H-passivated Si(100)-2×1 surface made up of H–Si–Si–H dimers, band of the umbrella of CH3 bonded to C (one mode per cell) at the reacting site after the step Si-H* + Si(nPr)(OMe)3 → Si-Si(nPr)(OMe)2* + MeOH, 1.2 nm² per periodic cell; r2SCAN+rVV10 (remark: not checked against measurements; this method's intensities are noisy on Si and Ge, and weak ones by twofold or more; the product may have lower forms); infrared intensity per cell for polarization perpendicular to the surface 1.5 km/mol
alpha-cristobalite SiO₂ (101) surface carrying 4.9 × 10¹⁴ single silanols/cm², band of the antisymmetric deformation of CH3 bonded to C (2 modes per cell) at the reacting site after the step O-H* + Ru(EtCp)(dmpd) → O-Ru(EtCp)* + Hdmpd (dmpd = 2,4-dimethylpentadienyl), 1.6 nm² per periodic cell; r2SCAN+rVV10 (remark: not checked against measurements; the product may have lower forms); infrared intensity per cell for polarization perpendicular to the surface 1.7 km/mol
hydroxylated (-111) face of monoclinic-phase HfO₂ with singly coordinated OH at 2.3 nm⁻² and bridging OH at 2.3 nm⁻², band of the symmetric C-H stretch of CH3 bonded to Si (3 modes per cell) at the reacting site after the step O-H* + SiMe3Cl → O-SiMe3* + HCl, 1.3 nm² per periodic cell; DFT (PBEsol) (remark: not checked against measurements; the product may have lower forms); infrared intensity per cell for polarization perpendicular to the surface 1.3 km/mol
β-Si₃N₄(0001) with 6.0 NH₂/nm² and 6.0 NH/nm², band of the symmetric N-H stretch of hydrogen-bonded NH2 bonded to Si (the lower in wavenumber of 2 such; 2 modes per cell) at the reacting site after the step N-MoF5* + NH3 → N-MoF4(NH2)* + HF (earlier: MoF6 binds at N-H and loses F as HF; one surface proton had also moved), 1.5 nm² per periodic cell; DFT (PBEsol) (remark: not checked against measurements; the product may have lower forms); infrared intensity per cell for polarization perpendicular to the surface 9.5 km/mol
hydroxylated alpha-Al₂O₃ (0001) carrying 15.3 × 10¹⁴ bridging OH/cm², band of the C-H stretch of CH bonded to two C (the higher in wavenumber of 2 such; one mode per cell) at the reacting site after the step O-H* + Hf(MeCp)2Me(OMe) → O-Hf(MeCp)2(OMe)* + CH4, 1.4 nm² per periodic cell; rev-vdW-DF2 (remark: not checked against measurements; the product may have lower forms); infrared intensity per cell for polarization perpendicular to the surface 1.6 km/mol
GaN(10-10), with one NH2 on each top Ga and one H on each top N, band of the rock of NH2 bonded to Ga (mixed with the wag of NH2 bonded to Ga; 6 modes per cell), 1.0 nm² cell; DFT (PBEsol) (remark: not checked against measurements; rough, from few k-points); in-plane IR intensity per cell (x + y) 460 km/mol
bare Ru(0001) surface, band of the C-H stretch of CH3 bonded to N (the 4th highest in wavenumber of 5 such; 2 modes per cell) at the reacting site after the step Hf(NMe2)4 → Hf(NMe2)3* + NMe2*, 1.0 nm² per periodic cell; r2SCAN+rVV10 (remark: not checked against measurements; the product may have lower forms); infrared intensity per cell for polarization perpendicular to the surface 1.2 km/mol
bare AlN(10-10), band of the symmetric N-C stretch of CH3 bonded to N (mixed with the rock of CH3 bonded to N; one mode per cell) at the reacting site after the step SiMe3(NMe2) → SiMe3* + NMe2*, 0.9 nm² per periodic cell; DFT (PBEsol) (remark: not checked against measurements; the product may have lower forms); infrared intensity per cell for polarization perpendicular to the surface 11 km/mol
otherwise H-covered Ge(001)-2×1, band of the umbrella of GeH3 bonded to Ge (one mode per cell) at the reacting site before the step GeH3* → GeH* + H2(g) (at the two atoms of one dimer (Ge-GeH3 and Ge-H)), 2.6 nm² cell; DFT (PBEsol) (remark: not checked against measurements; rough, from few k-points); in-plane IR intensity per cell (x + y) 140 km/mol